{"formula": "AlOCl", "sg": "#59", "xc": "r2SCAN+rVV10", "O-p weight at the VB edge [%]": 4}
{"formula": "AcCs3Cl6", "sg": "#167", "xc": "PBE", "magnetization M [μB/atom]": 0.00}
{"formula": "Ni2In-type CoMnSi", "xc": "r2SCAN+rVV10", "magnetization M [μB/atom]": 0.00}
{"formula": "SbNS2F6", "sg": "#12", "xc": "rev-vdW-DF2", "magnetization M [μB/atom]": 0.00}